Calculated properties

nitrogen substituting for oxygen in amorphous InGaZnO<sub>4</sub> with a low density of 5.53 g/cm³, O site with Ga–O = 1.83 Å, Zn–O = 1.98, 2.49 Å and In–O = 2.16 Å before defect formation; HSE06 (relaxed in HSE06) (remark: a learned potential made the glass; not checked against measurements, and a related check on crystals missed; one site in one model); correlation energy U 0.73 eV
dried amorphous SiO<sub>2</sub> surface exposing strained Si sites (free OH density 1.4 nm⁻²), Si3H8 adsorbed, 1.45 nm² supercell; transition-state theory on rev-vdW-DF2//r2SCAN+rVV10 (remark: not checked against measurements; one patch of a glass that a learned potential made; the slab has a lower form); base-10 logarithm of the rate constant for desorption of the intact molecule in s⁻¹ at 150 °C 12.3
Si(100)-(2×1), with one H on each dimer atom, etch step (*O)(*Si)(*SiH)SiH + H2O2(g) → (*O)(*Si)SiH(OH) + *SiH(OH) (H2O2 breaking the Si-Si dimer bond; O inserted in one of its back bonds), 1.18 nm² cell; r2SCAN+rVV10 (remark: not checked against measurements); reaction energy relative to the separated reactants -5.74 eV
pristine ruthenium (0001) substrate, surface Ru atom (bonded to 9 Ru, and to C of the adsorbate; 0.1 Å above the adsorbate-free surface's top heavy atom; one of 2 alike) beside intact adsorbed CH2, coverage 0.99 × 10¹⁴ cm⁻²; RPBE ΔSCF on r2SCAN+rVV10 geometries; binding energy of the Ru 3d5/2 photoemission line (zero at the Fermi level, calibrated using one measured line) 279.76 eV; Ru 3d5/2 core-level shift with respect to the substrate line -0.24 eV
clean (110) surface of molybdenum, reaction MoCl5 → MoCl4* + Cl* at a full inhibitor layer of diethyl disulfide (bound by Et2S2 → 2 C2H5S*; 2.6 per nm²), 1.54 nm² supercell; rev-vdW-DF2//r2SCAN+rVV10 (remark: not checked against measurements; the inhibitors move aside, over an unknown barrier); ΔE<sub>rxn</sub> (separated reactants → adsorbed products) -4.45 eV
β-Si3N4(0001) with 6.0 OH and 6.0 NH per nm², carrying the product of O-H* + MoF6 → O-MoF5* + HF, reaction MoF5* + H2 → MoHF4* + HF, 1.50 nm² supercell; optB88-vdW//r2SCAN+rVV10 (remark: not checked against measurements; the slab has a lower form); E<sub>a</sub> from the adsorbed state 1.52 eV; E<sub>TS</sub> relative to the separated reactants 1.44 eV; ΔE<sub>rxn</sub> (separated reactants → adsorbed products) 0.75 eV; reaction energy between isolated reactants and isolated products 1.37 eV; gaseous product desorption energy 0.62 eV
SiZr (#63), Zr–Si vacancy pair; RPBE (remark: the same calculation in r2SCAN missed its lab check on diffusion in compounds; a lower path may exist); E<sub>m</sub> along b 2.75 eV; Q<sub>b</sub> (formation plus migration), stoichiometric composition at 300 °C 6.35 eV
amorphous HfO<sub>2</sub> surface with an OH density of 6.7 nm⁻², reaction [C5H7O2]* + Hf(MeCp)2Me(OMe) → Me* + [C5H7O2]Hf(MeCp)2(OMe)* (Hf(MeCp)2Me(OMe) = methoxo(methyl)bis(methylcyclopentadienyl)hafnium) at a full inhibitor layer of acetylacetone (enol) (bound by Hacac + OH* → C5H7O2* + H2O; 3.3 per nm²), less one molecule per cell,, 10 Pa gas pressure, 1.19 nm² cell; transition-state theory on HSE06-D3(BJ)//r2SCAN+rVV10 (remark: not checked against measurements; a product has no bond to the surface, and might desorb; one patch of a glass that a learned potential made; the product can fall back, so it assumes a further step that takes 1 s; with estimated vibrations); log10 of the site-normalised net rate (s⁻¹) at 150 °C, parallel reactions not considered -22.9; log10 of the site-normalised net rate (s⁻¹) at 250 °C, parallel reactions not considered -20.1; log10 of the site-normalised net rate (s⁻¹) at 350 °C, parallel reactions not considered -19.5